Th2N2BrCl (P21/m) / DFT (r2SCAN) (remark: doubtful) / hole mass (harmonic mean over directions): 1.153 m_e
tetragonal K2O6WZr (P4/mmm), +1.5% [110]/[001] shear strain / DFT (r2SCAN) / mean distance to the nearest neighbour: 2.129 Å / shortest distance from O to its first shell of neighbours: 1.862 Å / longest distance from O to its first shell of neighbours: 2.017 Å